Simulation summary

1. tetragonal GeS₂ [P4₂/nmc], +3.6% shear strain between [100] and [001]: PBEsol on HSE06 bands + spin-orbit coupling (remark: doubtful) electron mobility at 300 K (mean over directions) 293.5 cm²/(V s)
2. rhombohedral AlBAs₂ [R3m], -2% uniaxial strain along [1-100]: PBEsol on HSE06 bands + spin-orbit coupling electron mobility at 300 K (mean over directions) 628.8 cm²/(V s), electron mobility at 300 K (across the stress, on average) 699.6 cm²/(V s)